Computed values

Within DFT-r2SCAN, K4Sc3US8 [R-3m] is found to have a DOS(EF) (with SOC) of 0.10 per eV per atom.

Within DFT-r2SCAN, SrNiZn [C2/m, #12] is found to have an imaginary part of the interband dielectric function at 0.5 eV of 43, an imaginary part of the interband dielectric function at 0.75 eV of 35, an imaginary part of the interband dielectric function at 1 eV of 28, an imaginary part of the interband dielectric function at 1.25 eV of 23, an imaginary part of the interband dielectric function at 1.5 eV of 19 and an imaginary part of the interband dielectric function at 2 eV of 15.

TlNpI6 [C2/m, #12] was studied in r2SCAN+rVV10, where its mdh* equals 1.8 m_e, its effective density of states in the valence band at room temperature equals 6.1e+19 per cm³ and its energy offset ΔE to the next same-spin valence band equals 0.00 eV.

Within r2SCAN+rVV10, La2MgCBi [P4/mmm, #123] is found to have a real part of the relative permittivity at 633 nm of 8.7 and an imaginary permittivity ε″ at 633 nm of 11.

Cu8Zn3 [C2/m, #12] was studied in DFT-r2SCAN, where its unscreened intraband plasma energy equals 9.03 eV, its lowest unscreened intraband plasma energy over electric-field directions equals 8.43 eV, its lowest plasmon frequency equals 10.55 eV, its localized surface plasmon resonance quality factor −ε1/ε2 at 633 nm equals 7.6, its solar-weighted absorptance of an optically thick sample equals 15 % and its fraction of daylight transmitted by a 10-nm-thick film equals 55 %.

Within DFT-HSE06, CaV3O6 [P42/nmc] is found to have a computed energy band gap of 0.0 eV.

BaZn3Sb3 [R-3, #148] was studied in r2SCAN+rVV10, where its real part of the relative permittivity at 633 nm equals 9.9 and its imaginary permittivity ε″ at 633 nm equals 5.9.

Pd3SbO8 [R-3m, #166] was studied in DFT-r2SCAN, where its imaginary part of the interband dielectric function at 0.5 eV equals 13, its imaginary part of the interband dielectric function at 0.75 eV equals 2.4, its imaginary part of the interband dielectric function at 1 eV equals 0.52, its imaginary part of the interband dielectric function at 1.25 eV equals 0.42, its imaginary part of the interband dielectric function at 1.5 eV equals 0.12 and its imaginary part of the interband dielectric function at 2 eV equals 0.91.

Within r2SCAN+rVV10, LiAgPuBr6 [P-31c, #163] is found to have an atomic volume of 28 Å³/atom.

Na2AgBi [Cmcm] was studied in r2SCAN+rVV10, where its valence-band separation Ev1 − Ev2 equals 0.21 eV.

KNpV2O8 [C2/m, #12] was studied in DFT-r2SCAN, where its spontaneous magnetization equals 0.11 T.

Within DFT-r2SCAN, CuCoGeS4 [Imma, #74] is found to have a bulk modulus K of 107 GPa.

KSrVSe4 [P21/m, #11] was studied in r2SCAN+rVV10, where its per-atom electron population of the occupied K(3p) states equals 6.0, its centre of gravity of the occupied K 3p states with respect to the top of the valence band equals -13.30 eV, its per-atom electron population of the occupied V(3d) states equals 3.8, its centre of gravity of the occupied V 3d states with respect to the top of the valence band equals -2.26 eV, its per-atom electron population of the occupied Se(4p) states equals 4.8 and its centre of gravity of the occupied Se 4p states with respect to the top of the valence band equals -1.91 eV.

Within DFT-r2SCAN, Co5Zn4 [I4/mmm, #139] is found to have a Drude plasma frequency of 5.57 eV, a root-mean-square Fermi velocity of 5.31 ×10⁵ m/s, an electrical resistivity times electron MFP of 11.2 ×10⁻¹⁶ Ω m², a plasma frequency along the direction where it is lowest of 5.57 eV, a plasma frequency along the direction where it is highest of 5.58 eV and a resistivity scaling figure of merit ρλ for the best axis of 10.3 ×10⁻¹⁶ Ω m².

Within DFT-r2SCAN, WMo2Cr [P4/mmm] is found to have a real part of the relative permittivity at 633 nm of 4.2 and an imaginary permittivity ε″ at 633 nm of 31.

HfTi4Nb2 [R-3m, #166] was studied in DFT-r2SCAN, where its g(EF) equals 1.13 per eV per atom.

KBa4As3O [I4/mcm, #140] was studied in r2SCAN+rVV10, where its computed Eg^dir equals 1.54 eV.

AuSn3Se2 [I4/mmm, #139] was studied in r2SCAN+rVV10, where its heat of formation equals -0.3 eV per atom.

Within r2SCAN shifted to the HSE06 gap with spin–orbit coupling, Tl2SrZrSe4 [P2/m] is found to have a computed onset energy in excess of the band gap Eg of 1.03 eV, an energy at which direct absorption first reaches 10 per micrometre of 2.07 eV, a coefficient of direct absorption for 589 nm light of 11 per μm and a maximum theoretical PV efficiency for a 0.5-micrometer-thick absorber (direct absorption only) of 7.2 %.

Mg2Rh2Ge [P4/mbm] was studied in DFT-r2SCAN, where its g(EF) equals 0.48 per eV per atom.

Sc12Ni6Te [Im-3, #204] was studied in DFT-r2SCAN, where its atomic volume equals 19 Å³/atom.

Within DFT-r2SCAN, In2BP3O12 [P63/m, #176] is found to have a per-atom electron population of the occupied In(5s) states of 0.5, a centre of gravity of the occupied In 5s states with respect to the top of the valence band of -6.01 eV, a per-atom electron population of the occupied In(5p) states of 0.7, a centre of gravity of the occupied In 5p states with respect to the top of the valence band of -4.39 eV, a per-atom electron population of the occupied B(2p) states of 1.1 and a centre of gravity of the occupied B 2p states with respect to the top of the valence band of -5.86 eV.

LaRh2SnP [P4/nmm, #129] was studied in DFT-r2SCAN, where its atomic volume equals 19 Å³/atom.

Na2CoGaO4 [R-3m, #166] was studied in r2SCAN+U, where its EFG tensor eigenvalue Vzz for Na equals -1.41 ×10²¹ V/m², its ηQ(Na) equals 0.00, its Na NQCC (absolute value) equals 3.55 MHz, its maximum sodium nuclear quadrupole resonance (NQR) frequency equals 1.78 MHz, its EFG tensor eigenvalue Vzz for Co equals -1.36 ×10²¹ V/m² and its ηQ(Co) equals 0.00.